Computed values

r2SCAN+rVV10//rev-vdW-DF2 predicts that bond scission in adsorbed SiI2 yielding SiI* + I* on the Ni/Si termination of NiSi(010) (Miller indices for b < a < c) (remark: not checked against measurements) has a reaction energy E_rxn, non-interacting separate adsorbates of -0.28 eV.
transition-state theory on HSE06-D3(BJ)//r2SCAN+rVV10 predicts that the reaction O-H* + Ru(acac)2(CO)2 → O-Ru(acac)(CO)2* + Hacac (Ru(acac)2(CO)2 = bis(acetylacetonato)dicarbonylruthenium) at a full inhibitor layer of (dimethylamino)trimethylsilane (bound by SiMe3(NMe2) + H* → SiC3H9* + C2H7N; 2.8 per nm²) on non-crystalline SiO2 with 4.1 surface OH groups per square nanometer (1.45 nm² supercell, gas pressure 10 Pa) (remark: not checked against measurements; from a constrained structure, not a true saddle; one patch of a glass that a learned potential made; the final products' energy is unknown; the slab has a lower form; with estimated vibrations) has a lg(r_net / s⁻¹) per site, competing pathways excluded, T = 150 °C of -44.6, a lg(r_net / s⁻¹) per site, competing pathways excluded, T = 250 °C of -36.9 and a lg(r_net / s⁻¹) per site, competing pathways excluded, T = 350 °C of -31.6.
DFT-LDA predicts that orthorhombic Pca2_1 ZrO2:Sc (6.25% of cation sites) with compensating vacancies on 1.56% and additional uncompensated vacancies on 1.56% of the O sites (stress-free boundary conditions, one quasirandom Zr30Sc2O62 simulation cell, whole-cell polarization switching that swaps polar and spacer layers) (remark: the same calculation in r2SCAN+rVV10 missed its lab check; real films switch at far lower fields) has an intrinsic coercive field from max. dE/dP along the path, forward switching of 8.3 MV/cm and an Ec,int from the path's maximum slope, backward direction of 7.7 MV/cm.
CCSD(T)//ωB97X-D3(BJ) predicts that electron-impact ion-pair formation from gas-phase IrCl3Br giving IrCl3⁺ and Br⁻ (remark: not checked against measurements; a ground state's spin is unsure) has a 0 K thermochemical threshold energy of 7.84 eV.
DFT (PBEsol) gives a Ru cluster of 4 atoms on the Si(111) surface, each top Si site bearing a single CH3 (lowest-energy geometry found, no chemical reaction with the support) (remark: the same calculation in r2SCAN+rVV10 missed its lab check; may include a change of the surface itself; an atom lies within the surface; includes the cost of raising sunken adatoms to the surface; rests on an intact structure that is metastable against reacting with the surface) an E_detach (one atom to an isolated adatom) of -0.58 eV.
harmonic transition-state theory on optB88-vdW//rev-vdW-DF2 gives the reaction Ti(CH3CH(CH3)O)2* + H* → Ti(CH3CH(CH3)O)* + CH3CH(CH3)OH* on Si-terminated C49-TiSi2(021) (axes a < c < b) (remark: the same calculation in rev-vdW-DF2 missed its lab check on barriers; the surface itself rearranges; only an estimate, as no saddle converged) a log10(kf/s⁻¹) at 200 °C, per site at unit coverages of -4.6, a log10(kf/s⁻¹) at 300 °C, per site at unit coverages of -1.3 and a log10(kf/s⁻¹) at 400 °C, per site at unit coverages of 1.1.
r2SCAN + T-matrix and Boltzmann transport predicts that a Ga dopant on an In site (Ga(In)) in ZB InAs (neutral defects, 1 × 10²⁰ cm⁻³, 300 K, RTA) (remark: this method missed its lab check; the host's gap nearly or wholly closes in this functional) has a cut-off frequency below which phonon modes account for 50% of the lattice heat conduction of 1.0 THz and a mean free path below which phonons carry 50% of the heat of 400 nm.
HSE06 hybrid DFT predicts that Mg(i) migration in HfO2 in Pca2_1 (path: the lowest for long-range travel along one line, charge +2) (remark: not checked against measurements) has a migration barrier Em of 2.44 eV, a pressure derivative of the migration barrier, dE_m/dP of -1.7 Å³, a strain derivative of the migration barrier for biaxial strain in the (001) plane (tensile positive) of 50 meV/% and a change in migration barrier per unit tensile strain, uniaxial stress along [100] of 20 meV/%.
r2SCAN+rVV10 predicts that perovskite (SrTiO3)_4 containing 3 substitutional Ba at Sr positions (lowest arrangement found, (001) film at +2% biaxial strain, space group Pmm2) (remark: not checked against measurements; for one orientation of the dopants) has an ECoN(Sr) of 11.4, a maximum strontium offset with respect to its site in the ideal structure of 0.18 angstrom, an average Ti bond length of 1.938 angstrom, a minimum bond length around Ti of 1.851 angstrom, an ECoN(Ti) of 5 and a maximum titanium offset with respect to its site in the ideal structure of 0.22 angstrom.
optB88-vdW//rev-vdW-DF2 predicts that SiBr3CH3 on W(110) (remark: the same calculation in rev-vdW-DF2 missed its lab check) has an adsorption energy, with more negative values meaning stronger binding of -0.95 eV and a formation energy relative to CH4(g), SiH4(g), HBr(g) and H2(g) of -3.27 eV.
HSE06 ΔSCF on r2SCAN+rVV10 geometries gives a Cl atom (in Cl3Hf; bonded to Hf, and to Zn of the surface; one of 2 alike) of the adsorbed product of the step O-H* + HfCl4 → O-HfCl3* + HCl on hydroxylated w-ZnO(0001) with a bridging OH coverage of 5.6 nm⁻² (surface coverage 0.92 nm⁻²) (remark: not checked against measurements; the slab has an unscreened polarization field; the product may have lower forms) a chemical shift ΔEb of the chlorine 2p3/2 binding energy relative to chlorine bonded to hafnium in HfCl4 vapour of -4.20 eV.
PBEsol on r2SCAN+rVV10 geometries gives an unsupported (011) nanosheet comprising 8 cationic layers of orthorhombic Pca21-Hf0.5Zr0.5O2 (polar axis c, Hf and Zr in alternate planes, with 1 × (O replaced by N on the positive face and O replaced by F on the negative face) per 37 Å² cell) (remark: not checked against measurements) a specific surface energy (mean of both faces, relative to the crystal and free HF and NH3 and H2O at 0 K) of 1.7 J/m^2, an energy relative to the bulk monoclinic (P21/c) phase and free HF and NH3 and H2O at 0 K of 539.2 meV per cation, a parent-crystal ΔE vs. bulk monoclinic (P21/c) of 55.2 meV per cation and a vacuum level difference between the polar faces (positive minus negative) of -0.19 eV.
ωB97M-V//ωB97X-D3(BJ) gives the gas-phase dissociative ionization e⁻ + Ta(NtBu)(NEtMe)3 → Ta(NEtMe)3⁺ + NtBu + 2 e⁻ (remark: not checked against measurements) a 0 K thermochemical threshold energy of 11.02 eV.
LAK on r2SCAN geometries predicts that an O atom (bonded to 3 In at 2.01 to 2.09 Å) in amorphous phase of In-Ga-Zn-O with 2:3:1 cation stoichiometry (quenched sample no. 1, free of defects) (remark: such values missed their lab check; a learned potential made the glass) has a C_Q(¹⁷O) of 5.13 MHz.
HSE06 on r2SCAN geometries gives a Ga atom (bonded to 5 O; 3.63 Å from the defect) at interstitial H (charge -1; as a hydroxyl; nearest metals Ga at 2.4 Å, In at 2.6 Å, Ga at 2.7 Å, Zn at 2.8 Å and In at 3.3 Å) in amorphous InGaZnO4 (remark: such values missed their lab check; a learned potential made the glass; it may ionize in a larger cell; metals trap two of the electrons, and in HSE06 such forms are almost never as stable as charge +1) a C_Q(⁷¹Ga) of 18.9 MHz.
PBEsol + Boltzmann transport with a constant mean free path predicts that Pd3Ti2 in Cmcm (structure relaxed with r2SCAN, axes chosen so that a > b > c) (remark: the same calculation in r2SCAN missed its lab check; the mean Hall coefficient's sign depends on the scattering that is assumed) has an ordinary RH at 295 K (H ∥ a, low-field limit, negative if electron-like) of 0.105 ×10⁻¹⁰ m³/C, an ordinary RH at 295 K (H ∥ b, low-field limit, negative if electron-like) of 0.951 ×10⁻¹⁰ m³/C, a RH (ordinary, B → 0, B ∥ c, T = 295 K, negative if electron-like) of 0.590 ×10⁻¹⁰ m³/C and an ordinary Hall effect (OHE) coefficient averaged over orientations at 295 K (weak field, negative for electrons) of 0.549 ×10⁻¹⁰ m³/C.